{"compound": "orthorhombic RhPS", "space_group": "Pca2_1, No. 29", "method": "r²SCAN+rVV10", "formation energy [eV per atom]": -0.9}
{"compound": "CuMgNi3O5", "space_group": "C2", "method": "r2SCAN", "formation energy [eV per atom]": -1.4}
{"compound": "K2BeF4", "space_group": "I-4", "method": "HSE06", "formation energy [eV per atom]": -3.1}
{"compound": "ThFeSi", "space_group": "I41md", "method": "PBE", "formation energy [eV per atom]": -0.5}
{"compound": "hexagonal NaAuSb", "space_group": "P6_3/mmc, No. 194", "method": "r2SCAN", "formation energy [eV per atom]": -0.3}
{"compound": "Bi2O3", "space_group": "C2/m", "experiment": "Bi2O3 (monoclinic, P21/c): formation enthalpy -574 kJ/mol, or -1.19 eV/atom (298 K)", "method": "r²SCAN+rVV10", "formation energy [eV per atom]": -1.3}
{"compound": "orthorhombic ScMn2", "space_group": "Ama2, No. 40", "method": "r2SCAN", "formation energy [eV per atom]": -0.1}
{"compound": "tetragonal KCuAsO4", "space_group": "I-4, No. 82", "method": "r2SCAN", "formation energy [eV per atom]": -1.4}
{"compound": "cubic Na3AuO", "space_group": "Pm-3m, No. 221", "method": "r²SCAN+rVV10", "formation energy [eV per atom]": -0.9}
{"compound": "monoclinic FeTaV2O8", "space_group": "Cm, No. 8", "method": "r²SCAN+U", "formation energy [eV per atom]": -2.5}
{"compound": "tetragonal MnIr2Al4", "space_group": "I4_1/amd, No. 141", "method": "r2SCAN", "formation energy [eV per atom]": -0.8}
{"compound": "dolomite calcium magnesium carbonate", "space_group": "R-3, No. 148", "experiment": "formation enthalpy -2324.5 kJ/mol, or -2.4092 eV/atom (dolomite, 298 K)", "method": "PBE", "formation energy [eV per atom]": -2.2}
{"compound": "orthorhombic EuMg2Pd", "space_group": "Cmcm, No. 63", "method": "PBE", "formation energy [eV per atom]": -0.5}
{"compound": "Rb3AuC4", "space_group": "R-3m", "method": "r2SCAN", "formation energy [eV per atom]": 0.2}
{"compound": "Ca4LaSbTe4", "space_group": "Cmcm", "method": "r2SCAN", "formation energy [eV per atom]": -1.8}
{"compound": "orthorhombic ZnNi2Co2O8", "space_group": "Imm2, No. 44", "method": "r²SCAN+U", "formation energy [eV per atom]": -1.1}
{"compound": "LiNi3FeO5", "space_group": "Cm", "method": "r²SCAN+U", "formation energy [eV per atom]": -1.5}
{"compound": "trigonal LaSiBr", "space_group": "P-3m1, No. 164", "method": "optB86b-vdW", "formation energy [eV per atom]": -1.4}
{"compound": "tetragonal LiBa4CuO4(CO3)2", "space_group": "I-42m, No. 121", "method": "r2SCAN", "formation energy [eV per atom]": -2.3}
{"compound": "monoclinic Fe3Sb2O10", "space_group": "C2, No. 5", "method": "r²SCAN+U", "formation energy [eV per atom]": -1.5}
{"compound": "orthorhombic YNb3O6", "space_group": "Immm, No. 71", "method": "r2SCAN", "formation energy [eV per atom]": -2.9}
{"compound": "monoclinic Li4SbS2Br3", "space_group": "P2_1/m, No. 11", "method": "r²SCAN+D4", "formation energy [eV per atom]": -1.3}
{"compound": "trigonal titanium dichloride", "space_group": "P-3m1, No. 164", "experiment": "formation enthalpy -513.8 kJ/mol, or -1.775 eV/atom (298 K)", "method": "r²SCAN+U", "formation energy [eV per atom]": -1.9}
{"compound": "tetragonal aluminium vanadate", "space_group": "I-4, No. 82", "method": "r2SCAN", "formation energy [eV per atom]": -2.8}
{"compound": "SrI2·H2O", "space_group": "Pnma", "experiment": "formation enthalpy -886.6 kJ/mol for SrI2(H2O)1", "method": "r²SCAN+rVV10", "formation energy [eV per atom]": -1.6}
{"compound": "monoclinic Li4Co5O10", "space_group": "C2/m, No. 12", "method": "r2SCAN", "formation energy [eV per atom]": -1.7}
{"compound": "NaLiPt2Zn4", "space_group": "P4/mmm", "method": "r2SCAN", "formation energy [eV per atom]": -0.4}
{"compound": "RbMg(O2)3", "space_group": "R-3", "method": "r2SCAN", "formation energy [eV per atom]": -1.0}
{"compound": "monoclinic TlAs", "space_group": "P2_1/c, No. 14", "method": "r²SCAN+rVV10", "formation energy [eV per atom]": 0.0}
{"compound": "triclinic NaPdTiCl7", "space_group": "P-1, No. 2", "system": "non-spin-polarized", "method": "r²SCAN+U", "formation energy [eV per atom]": -1.4}
{"compound": "CsBaUZrO6", "space_group": "P-421m", "method": "r2SCAN", "formation energy [eV per atom]": -3.3}
{"compound": "orthorhombic Ta5PtB4", "space_group": "Pmmn, No. 59", "method": "PBE", "formation energy [eV per atom]": -0.8}